First-principles data

Compound	Symmetry	Case	Functional	Remark	Result
Cu2O(100) with 5.6 bridging OH per nm² (a model of copper's native oxide), carrying the product of O-H* + Ru(PhEt)(Et-chd) → O-Ru(PhEt)(Et-chd·H)*	-	reaction Ru(PhEt)(Et-chd·H)* + H2 → Ru(Et-chd·H)(H2)* + PhEt, 1.43 nm² cell, gas at 10 Pa	transition-state theory on HSE06-D3(BJ)//r2SCAN+rVV10	not checked against measurements; a lower path may exist; from a constrained structure, not a true saddle; with estimated vibrations	Arrhenius parameter Ea for the rate constant from the adsorbed state at 250 °C 0.97 eV; log10 of the surface reaction rate constant relative to the adsorbed state, k in s⁻¹, T = 250 °C 2.0; log10 of the reactive sticking coefficient at 250 °C -10.0
reaction CH3CH2C* → CH3CHC* + H* on Si-terminated ZrSi2(021) (axes c < a < b)	-	-	harmonic transition-state theory on optB88-vdW//rev-vdW-DF2	the same calculation in rev-vdW-DF2 missed its lab check on barriers	log10 kf(200 °C) in s⁻¹ 5.1; log10 kf(300 °C) in s⁻¹ 6.4; log10 kf(400 °C) in s⁻¹ 7.4; log10 of the site-normalized backward rate constant in s⁻¹ at unit coverages, 300 °C 6.4
beta-Ga₂O₃	-	pair made of H in an interstitial position and a C dopant on an O site, q = -1, 3-fold coordinated O site, host O–Ga bond lengths 1.84–1.94 Å	r²SCAN	such values missed their lab check, which had only other elements	Ga 2p XPS binding energy shift from the pristine host (initial-state approximation, one atom 2.1 Å away from the defect center) -0.82 eV; initial-state Ga 2p BE shift vs. the perfect crystal (avg. of 2 atoms, 2.2 Å from defect center) -0.76 eV; initial-state Ga 2p BE shift vs. the perfect crystal (avg. of 2 atoms, 2.8 Å from defect center) -0.26 eV; Ga 2p XPS binding energy shift from the pristine host (initial-state approximation, one atom 3.1 Å away from the defect center) -0.22 eV
fourth transition state in the aqueous cleavage of the Si-N bond of SiH2(NH2)-NHSiH3 (a cluster model of hydrogen-rich nitride or polysilazane) by HF with H3O⁺	-	3 further explicit waters, etchant at 1 mol/L, its parts already together, associative path; at this point: H transfer	B3LYP-D4/C-PCM	-	internuclear distance of the scissile Si–N bond to the leaving group 2.061 Å; magnitude of the imaginary vibrational frequency 255 cm^-1
fluorinated monoclinic HfO2(-111), with 18.3 F per nm²	-	reaction Hf* + F* + Hdmae(g) → Hf(dmae)* + HF(g) (dmae = 2-dimethylaminoethoxide) at a top Hf atom (originally bonded to already come out onto the surface, 6.3 Å from its site, and has 6 F), in a rebuilt form of the surface, 1.31 nm² cell	RPBE//r2SCAN+rVV10	not checked against measurements; the surface has many rebuilt forms, and lower ones may exist; the surface is metastable, as it has a lower form	ΔE_rxn for the ligand-uptake step 1.34 eV
gas-phase dissociative electron attachment e⁻ + VCl3(NHMe) → VCl3 + NHMe⁻	-	-	ωB97M-V//ωB97X-D3(BJ)	not checked against measurements	reaction threshold energy from thermochemistry at 0 K 2.28 eV
isolated neutral Be–In atom pair	-	lowest electronic state found, relative to the separated-atom limit	scalar-relativistic PBE0	not checked against measurements	interatomic potential at 1.5 Å 6.135 eV; interatomic potential at 1.6 Å 4.117 eV; interatomic potential at 1.8 Å 1.738 eV; interatomic potential at 2 Å 0.370 eV; interatomic potential at 2.2 Å -0.345 eV; interatomic potential at 2.4 Å -0.622 eV
amorphous SiO₂ with 4.1×10¹⁴ OH/cm²	-	reaction O-H* + MoOF4 → O-MoOF3* + HF at a full inhibitor layer of acetic acid (bound by AcOH + OH* → C2H3O2* + H2O; 3.4 per nm²), less one molecule per cell,, in-plane cell area 1.45 nm², pressure of the gas 10 Pa	transition-state theory on r2SCAN+rVV10	not checked against measurements; one patch of a glass that a learned potential made; the slab has a lower form; with estimated vibrations	lg(A/s⁻¹) for the forward reaction of the adsorbed reactant, T = 400 °C 13.2; log10 of the surface reaction rate constant relative to the adsorbed state, k in s⁻¹, T = 400 °C 4.7
SiO₂ on Si₀.₇₅Ge₀.₂₅(001) pseudomorphic to Si	-	O atom (bonded to 2 Si at 1.63 to 1.64 Å with an angle of 134°; 4.0 Å from the defect's centre; 2.5 Å into the amorphous SiO2 from the interface) at an O vacancy (charge 0; 5.6 Å into the amorphous SiO2 from the interface) in a stack	PBEsol ΔSCF on HSE06 geometries	atoms' shifts narrowly missed their lab check; one small model of the interface; the alloy is an ordered stand-in	O 1s chemical shift from the average binding energy in the bulk-like region of the amorphous SiO₂ in the absence of the defect -0.10 eV; initial-state O 1s CLS vs. the mean line of the defect-free a-SiO₂ interior 0.27 eV; O 1s binding energy shift arising from final-state effects, relative to the average line inside the amorphous SiO₂ in the absence of the defect -0.37 eV
P2O5-SiO2 glass with an atomic ratio Si:P of 8:1 (model composition Si₃₂P₄O₇₄)	-	reaction Si-O + H2 → Si-H + H-O of one molecule with one Si-O bond, mean value for 3 representative bonds	r2SCAN+rVV10	barely checked against measurements; the glass is a bond-switching model; probably about 0.2 eV too low, to judge by coupled cluster on molecules	transition state energy ETS (referenced to the free gas and pristine glass) 2.70 eV; transition-state energy above the molecule's lowest state beside the bond 2.70 eV
melt-quenched amorphous InGaZnO₄ (quench rate 3 K/ps)	-	Ga atom (bonded to 5 O; 2.74 Å from the defect) at interstitial H (charge +1; as a hydroxyl; nearest metals In at 2.3 Å, Zn at 2.4 Å, Zn at 2.4 Å, Ga at 2.7 Å and In at 2.8 Å)	r²SCAN	such values missed their lab check; a learned potential made the glass; includes a lasting rearrangement of the glass	⁷¹Ga C_Q -7.1 MHz; asymmetry parameter of the nuclear quadrupole interaction 0.21
an N dangling bond (backed by three Al) with added H near the interface of Al2O3 on Al0.25Ga0.75N(0001)	-	1.3 Å into the Al0.25Ga0.75N from interface 2, the N face, (000-1), of Al0.25Ga0.75N against Al2O3	HSE06	one site in one model; a lower structure may be missing; not checked against measurements	binding energy (positive if bound) relative to interstitial H 5.0 Å into the Al0.25Ga0.75N (Fermi level at the VBM of Al0.25Ga0.75N) 1.11 eV; binding energy (positive if bound) relative to interstitial H 5.0 Å into the Al0.25Ga0.75N (Fermi level at mid-gap of Al0.25Ga0.75N) 3.28 eV; binding energy (positive if bound) relative to interstitial H 5.0 Å into the Al0.25Ga0.75N (Fermi level at the CBM of Al0.25Ga0.75N) 1.65 eV
rutile GeO₂	-	pair made of H in an interstitial position and an Al dopant on a Ge site, charge 0, atom: O with 1 H at 0.99 Å, 1 Al at 1.99 Å and 2 Ge at 1.99 to 2.03 Å, 1.0 Å from the defect	HSE06 ΔSCF on r2SCAN geometries	such values missed their lab check	EB(O 1s) − EB(O 1s, perfect crystal) 1.75 eV
orthorhombic Hf₀.₅Zr₀.₅O₂ film between (001)-oriented tungsten electrodes, with 6.0 extra oxygen atoms per square nanometer	-	added O atom (bonded to 6 W at 1.96 to 2.52 Å; 3.0 Å into the electrode from the electrode's outer plane that the polarization points towards) at interstitial O (3.0 Å into the electrode from the electrode's outer plane that the polarization points towards) in a stack	PBEsol ΔSCF on r2SCAN geometries	atoms' shifts narrowly missed their lab check; one small model of the interface; the stack has a lower, rebuilt form; the shift's zero is unsure by a few tenths of an eV; includes this model's interface dipole	core-level O 1s binding-energy shift (relative to the mean line 3 to 5.5 Å from the metal in the orthorhombic Hf0.5Zr0.5O2 without the defect) 1.82 eV; initial-state part of the O 1s shift (relative to the mean line 3 to 5.5 Å from the metal in the orthorhombic Hf0.5Zr0.5O2 without the defect) 2.79 eV; final-state (screening) part of the O 1s shift (relative to the mean line 3 to 5.5 Å from the metal in the orthorhombic Hf0.5Zr0.5O2 without the defect) -0.97 eV
cubic AlCo	Pm3̄m	freestanding (110) thin film (t = 2.99 nm), 15 ML, T = 300 K, I ∥ [11̄0]	PBEsol	not checked against measurements	ballistic electrical conductance per unit transverse length 14.3 G₀/nm; ballistic conductance per unit cross-sectional area 0.371 ×10¹⁵ S/m²; ballistic G/A as a fraction of the bulk value 0.851; ratio of electrical conductivity to that of the bulk for a common constant relaxation time 0.706
V_O + S near the interface of a-Al₂O₃ on a-InGaZnO₄	-	5.1 Å deep in a-Al₂O₃, measured from interface 1	r²SCAN	one site in one model; includes a wider rearrangement of the stack; the same calculation in HSE06 missed its lab check	(+4/+2) charge transition level above the VBM of amorphous InGaZnO₄ 0.64 eV
wurtzite Al₀.₆₇Sc₀.₃₃N in which Ca replaces 6.25% of the cations and 2.08% of the N sites are left vacant for charge compensation	-	zero stress, one Al₂₉Sc₁₆Ca₃N₄₇ special quasirandom structure (SQS)	LDA	not checked against measurements	a-axis lattice constant 3.298 Å; cell length c 4.890 Å
Al(CH₃)Cl₂* dissociation into AlCl₂* and CH₃* on W(110)	-	-	r2SCAN+rVV10//rev-vdW-DF2	this method puts whole depositions too far uphill; a pose with a barely broken bond is lower	energy change of the surface reaction, each species adsorbed on its own -0.25 eV
cubic BN	F4̄3m	Fᵢ migration, path: the lowest for long-range travel, charge -1	r²SCAN	depends on the cell's size; not checked against measurements	minimum eigenvalue of ΔPij = Pij(saddle) − ⟨Pij(ground state)⟩, averaged over orientations, P being the elastic dipole tensor (positive for expansion) -19.0 eV; ΔP2 (ΔP1 ≤ ΔP2 ≤ ΔP3), principal values of the saddle-point elastic dipole minus the orientation-averaged ground-state dipole, positive = expansive -14.3 eV; maximum eigenvalue of the elastic dipole difference P_saddle − ⟨Pgs⟩, with ⟨ ⟩ the average over orientations (positive = expansive) 47.6 eV
SiF* + * → F* + Si* on Si-terminated tetragonal MoSi₂(112), with * a surface site	-	-	harmonic transition-state theory on RPBE//rev-vdW-DF2	the surface itself rearranges	log10 kf(200 °C) in s⁻¹ 5.7; log10 kf(300 °C) in s⁻¹ 6.9; log10 kf(400 °C) in s⁻¹ 7.8; log10 of the site-normalized backward rate constant in s⁻¹ at unit coverages, 300 °C 1.0
gaseous RhS2⁻	-	singlet, anion of: rhodium disulfide	PBE0-D3(BJ)//ωB97X-D3(BJ)	a ground state's spin is unsure; lacks the spin-orbit correction	relative electronic energy of the triplet (singlet = 0) 0.03 eV; Eel(S = 2) − Eel(S = 0) 0.43 eV
monoclinic Al₇BN₈	Cm	P in an interstitial position, atomically ordered alloy	G0W0 from r2SCAN + r2SCAN relaxation energies	a lower state may be missing; an unsure finite-size correction; the host's gap may be too narrow; not converged with the cell's size; not checked against measurements	E(+3/+1) - E_VBM 2.91 eV
HfO₂:Sr (Pca2₁, 3.12% cation-site substitution, 1.56% of O sites vacant for charge balance)	-	biaxially strained (-3%) (111) film, single Hf₃₁SrO₆₃ SQS, coherent polarization reversal by exchange of the polar and nonpolar spacer layers	r2SCAN+rVV10	this method missed its lab check; real films switch at far lower fields	homogeneous-switching coercive field from the path's steepest slope, forward 11.1 MV/cm; homogeneous-switching coercive field from the path's steepest slope, backward 13.2 MV/cm
Mo(110) (clean) vs. a-SiO₂ (4.1 OH nm⁻²)	-	initial uptake of tricarbonyl(trimethylenemethane)ruthenium after the inhibitor butylphosphonic acid (100 Pa; a full layer wherever it stays), p_precursor = 10 Pa	transition-state theory on optB88-vdW//r2SCAN+rVV10 (no better than guessing on published processes)	r2SCAN+rVV10 missed its lab check on sticking probabilities; first steps on ideal surfaces, not a film's selectivity; one patch of a glass that a learned potential made; the reference surface relaxed to a lower form; the slab has a lower form; this approach missed its lab check on selectivity; uptake on Mo(110) may be too low; uptake on SiO2 may be too high	log10 of the ratio of the uptake rate on Mo(110) to that on SiO₂ at 150 °C -72.3; log10 of the ratio of the uptake rate on Mo(110) to that on SiO₂ at 250 °C -58.7